Calculated properties

Ti₅Si₃ (space group P6₃/mcm), Ti on Si's site paired with one Si vacancy / r2SCAN + transition-state theory with r2SCAN vibrations (remark: this method missed its lab check on diffusion in compounds; a lower path may exist; uses lower magnetic states in which it wasn't relaxed) / log10 of the basal-plane defect diffusion coefficient in cm²/s at 300 °C -30.9
vacancy on the Al sublattice at the Al-terminated (001) facet of D0_22-ordered Al₃Nb, bulk-terminated, minimum-surface-energy termination / RPBE + transition-state theory with r2SCAN vibrations (remark: the same calculation in r2SCAN missed its lab check on pure metals' adatoms; this ideal face wouldn't be stable in equilibrium) / log10 D_defect (cm²/s) at 300 °C -5.8
Al₃Li (space group Pm-3m), point defect Alᵢ / RPBE + transition-state theory with r2SCAN vibrations (remark: the same calculation in r2SCAN missed its lab check on diffusion in compounds; its lowest form is Al on Li's site plus Li interstitial; the barrier is too low for transition-state theory; an unusually small prefactor, for which the harmonic approximation is untested) / log10(D_defect / cm² s⁻¹) at 300 °C -1.4
Al₃Ti (space group I4/mmm), point defect Tiᵢ, Strukturbericht D0_22 / PBEsol + transition-state theory with r2SCAN vibrations (remark: the same calculation in r2SCAN missed its lab check on diffusion in compounds; its lowest form is Ti on Al's site plus Al interstitial) / log10 Dd ∥ c (defect diffusivity in cm²/s, T = 300 °C) -17.5
the Si vacancy on Si/Ta-terminated C40 TaSi2(11-20), ideal cut, lowest-energy termination / RPBE + transition-state theory with r2SCAN vibrations (remark: the same calculation in r2SCAN missed its lab check on pure metals' adatoms; its lowest form is Si vacancy plus Si on Ta's site plus Ta on Si's site; this ideal face wouldn't be stable in equilibrium) / lg D_defect (D in cm²/s, 300 °C, along [001]) -16.5 / lg(δD) for surface mass transport parallel to [001], δD in cm³/s, T = 100 °C, stoichiometric crystal -48.3 / lg(δD) for surface mass transport parallel to [001], δD in cm³/s, T = 300 °C, stoichiometric crystal -34.3 / lg(δD) for surface mass transport parallel to [001], δD in cm³/s, T = 400 °C, stoichiometric crystal -30.4
Zr adatom on Al-terminated L12 Al3Zr(110), bulk-terminated, minimum-surface-energy termination / RPBE + transition-state theory with r2SCAN vibrations (remark: the same calculation in r2SCAN missed its lab check on pure metals' adatoms) / decimal logarithm of the defect diffusivity in cm²/s for surface migration across [001] at 300 °C -13.2 / log10(δD_s / cm³ s⁻¹) at 100 °C across [001], stoichiometric crystal -39.2 / log10(δD_s / cm³ s⁻¹) at 300 °C across [001], stoichiometric crystal -28.8 / log10(δD_s / cm³ s⁻¹) at 400 °C across [001], stoichiometric crystal -26.0
Ru (space group P6₃/mmc), point defect V_Ru / r2SCAN + transition-state theory with r2SCAN vibrations (remark: this method missed its lab check on diffusion in compounds, but not in pure metals) / log10 of the basal-plane defect diffusion coefficient in cm²/s at 300 °C -21.8
the Ir adatom on Ir/Si-terminated MnP-type IrSi(010), ideal cut / r2SCAN + transition-state theory with r2SCAN vibrations (remark: this method missed its lab check on pure metals' adatoms; the perfect crystal would probably distort at 0 K; a lower path may exist; may include the magnetism of the slab's underside; uses lower magnetic states in which it wasn't relaxed; this ideal face wouldn't be stable in equilibrium; the crystal distorts easily, so it may depend on the cell) / decimal logarithm of the defect diffusivity in cm²/s for surface migration across [100] at 300 °C -22.4
Al vacancy on Al/Sc-terminated C15 Al2Sc(110), bulk-terminated, minimum-surface-energy termination / PBEsol + transition-state theory with r2SCAN vibrations (remark: the same calculation in r2SCAN missed its lab check on pure metals' adatoms; its lowest form is Al vacancy plus Al on Sc's site plus Sc on Al's site; this ideal face wouldn't be stable in equilibrium) / decimal logarithm of the defect diffusivity in cm²/s for surface migration across [-110] at 300 °C -19.3 / log10(δD_s / cm³ s⁻¹) at 100 °C across [-110], stoichiometric crystal -48.2 / log10(δD_s / cm³ s⁻¹) at 300 °C across [-110], stoichiometric crystal -34.1 / log10(δD_s / cm³ s⁻¹) at 400 °C across [-110], stoichiometric crystal -30.1
Ni adatom on the Al/Ni-terminated (211) surface of CsCl-type NiAl, non-reconstructed surface / r2SCAN + transition-state theory with r2SCAN vibrations (remark: this method missed its lab check on pure metals' adatoms; its lowest form is Ni on Al's site plus Al adatom; uses lower magnetic states in which it wasn't relaxed) / lg D_defect (D in cm²/s, 300 °C, along [01-1]) -12.6 / lg(δD) for surface mass transport parallel to [01-1], δD in cm³/s, T = 100 °C, stoichiometric crystal -33.6 / lg(δD) for surface mass transport parallel to [01-1], δD in cm³/s, T = 300 °C, stoichiometric crystal -25.3 / lg(δD) for surface mass transport parallel to [01-1], δD in cm³/s, T = 400 °C, stoichiometric crystal -23.0
the Al vacancy on Al-terminated C2/m CuAl(11-1), top atoms shifted to the lowest form found in the cut's own cell, cell with β = 125° / PBEsol + transition-state theory with r2SCAN vibrations (remark: the same calculation in r2SCAN missed its lab check on pure metals' adatoms; its lowest form is Al vacancy plus Al on Cu's site plus Cu on Al's site; another, rearranged cut of this plane is lower; this form of the face wouldn't be stable in equilibrium; the path runs obliquely to this direction) / lg D_defect (D in cm²/s, 300 °C, along [1-10]) -15.8 / lg(δD) for surface mass transport parallel to [1-10], δD in cm³/s, T = 100 °C, stoichiometric crystal -35.8 / lg(δD) for surface mass transport parallel to [1-10], δD in cm³/s, T = 300 °C, stoichiometric crystal -26.6 / lg(δD) for surface mass transport parallel to [1-10], δD in cm³/s, T = 400 °C, stoichiometric crystal -24.0
Si vacancy on Pt-terminated I4/mmm Pt2Si(101), bulk-terminated, minimum-surface-energy termination / r2SCAN + transition-state theory with r2SCAN vibrations (remark: this method missed its lab check on pure metals' adatoms; a lower path may exist; this ideal face wouldn't be stable in equilibrium) / decimal logarithm of the defect diffusivity in cm²/s for surface migration across [010] at 300 °C -20.1 / log10(δD_s / cm³ s⁻¹) at 100 °C across [010], stoichiometric crystal -61.5 / log10(δD_s / cm³ s⁻¹) at 300 °C across [010], stoichiometric crystal -42.4 / log10(δD_s / cm³ s⁻¹) at 400 °C across [010], stoichiometric crystal -37.1
Si vacancy on Mo/Si-terminated A15 Mo3Si(211), bulk-terminated, minimum-surface-energy termination / r2SCAN + transition-state theory with r2SCAN vibrations (remark: this method missed its lab check on pure metals' adatoms; a lower path may exist; this ideal face wouldn't be stable in equilibrium) / decimal logarithm of the defect diffusivity in cm²/s for surface migration across [01-1] at 300 °C -19.3 / log10(δD_s / cm³ s⁻¹) at 100 °C across [01-1], stoichiometric crystal -68.2 / log10(δD_s / cm³ s⁻¹) at 300 °C across [01-1], stoichiometric crystal -47.4 / log10(δD_s / cm³ s⁻¹) at 400 °C across [01-1], stoichiometric crystal -41.7
single rhodium atom adsorbed on the aluminum-terminated (210) face of RhAl in the CsCl structure, bulk-terminated, minimum-surface-energy termination / RPBE + transition-state theory with r2SCAN vibrations (remark: the same calculation in r2SCAN missed its lab check on pure metals' adatoms; uses lower magnetic states in which it wasn't relaxed) / lg D_defect (D in cm²/s, 300 °C, along [001]) -14.5 / lg(δD) for surface mass transport parallel to [001], δD in cm³/s, T = 100 °C, stoichiometric crystal -34.1 / lg(δD) for surface mass transport parallel to [001], δD in cm³/s, T = 300 °C, stoichiometric crystal -25.4 / lg(δD) for surface mass transport parallel to [001], δD in cm³/s, T = 400 °C, stoichiometric crystal -22.9
single aluminum atom adsorbed on the Al/Sc-terminated (100) facet of Al₃Sc in the L12 phase, bulk-terminated, minimum-surface-energy termination / PBEsol + transition-state theory with r2SCAN vibrations (remark: the same calculation in r2SCAN missed its lab check on pure metals' adatoms) / log10 D_defect (cm²/s) at 300 °C -3.7 / log10 of the surface-layer thickness–diffusivity product for mass transport (δD, cm^3 s^-1), 100 °C, at exact stoichiometry -28.9 / log10 of the surface-layer thickness–diffusivity product for mass transport (δD, cm^3 s^-1), 300 °C, at exact stoichiometry -21.8 / log10 of the surface-layer thickness–diffusivity product for mass transport (δD, cm^3 s^-1), 400 °C, at exact stoichiometry -19.8
Rh₂Si (space group Pnma), point defect Rhᵢ / RPBE + transition-state theory with r2SCAN vibrations (remark: the same calculation in r2SCAN missed its lab check on diffusion in compounds) / log10 of the defect diffusion coefficient along the b axis in cm²/s at 300 °C -5.3
HfAl (space group Cmcm), Al vacancy / RPBE + transition-state theory with r2SCAN vibrations (remark: the same calculation in r2SCAN missed its lab check on diffusion in compounds) / log10 Dd ∥ a (defect diffusivity in cm²/s, T = 300 °C) -15.4
Al₃Ni (space group Pnma), point defect Niᵢ / RPBE + transition-state theory with r2SCAN vibrations (remark: the same calculation in r2SCAN missed its lab check on diffusion in compounds) / log10 of the defect diffusion coefficient along the b axis in cm²/s at 300 °C -8.7
Si vacancy on Si-terminated fluorite CoSi2(311), bulk-terminated, minimum-surface-energy termination / PBEsol + transition-state theory with r2SCAN vibrations (remark: the same calculation in r2SCAN missed its lab check on pure metals' adatoms; the vibrations may not be converged with the k-points; this ideal face wouldn't be stable in equilibrium) / lg D_defect (D in cm²/s, 300 °C, along [0-11]) -6.9 / lg(δD) for surface mass transport parallel to [0-11], δD in cm³/s, T = 100 °C, stoichiometric crystal -23.5 / lg(δD) for surface mass transport parallel to [0-11], δD in cm³/s, T = 300 °C, stoichiometric crystal -19.3 / lg(δD) for surface mass transport parallel to [0-11], δD in cm³/s, T = 400 °C, stoichiometric crystal -18.2
PtAl (space group P2₁3), point defect V_Pt / PBEsol + transition-state theory with r2SCAN vibrations (remark: the same calculation in r2SCAN missed its lab check on diffusion in compounds) / log10(D_defect / cm² s⁻¹) at 300 °C -21.8
Ru2Al3 (space group I4/mmm), Ru-Al divacancy / r2SCAN + transition-state theory with r2SCAN vibrations (remark: this method missed its lab check on diffusion in compounds; uses lower magnetic states in which it wasn't relaxed) / log10 of the basal-plane defect diffusion coefficient in cm²/s at 300 °C -17.9
calcium vacancy on the calcium-terminated (010) face of CaSi in the CrB structure, bulk-terminated, minimum-surface-energy termination / r2SCAN + transition-state theory with r2SCAN vibrations (remark: this method missed its lab check on pure metals' adatoms; uses lower magnetic states in which it wasn't relaxed) / lg D_defect (D in cm²/s, 300 °C, along [001]) -13.8 / lg(δD) for surface mass transport parallel to [001], δD in cm³/s, T = 100 °C, stoichiometric crystal -39.4 / lg(δD) for surface mass transport parallel to [001], δD in cm³/s, T = 300 °C, stoichiometric crystal -28.9 / lg(δD) for surface mass transport parallel to [001], δD in cm³/s, T = 400 °C, stoichiometric crystal -26.0
the Al adatom on Al-terminated D513 Ni2Al3(10-10), ideal cut, lowest-energy termination / r2SCAN + transition-state theory with r2SCAN vibrations (remark: this method missed its lab check on pure metals' adatoms) / lg D_defect (D in cm²/s, 300 °C, along [010]) -7.8 / lg(δD) for surface mass transport parallel to [010], δD in cm³/s, T = 100 °C, stoichiometric crystal -20.9 / lg(δD) for surface mass transport parallel to [010], δD in cm³/s, T = 300 °C, stoichiometric crystal -16.9 / lg(δD) for surface mass transport parallel to [010], δD in cm³/s, T = 400 °C, stoichiometric crystal -15.8
Al₃Ta (space group I4/mmm), point defect Alᵢ, Strukturbericht D0_22 / PBEsol + transition-state theory with r2SCAN vibrations (remark: the same calculation in r2SCAN missed its lab check on diffusion in compounds) / log10 of the basal-plane defect diffusion coefficient in cm²/s at 300 °C -11.5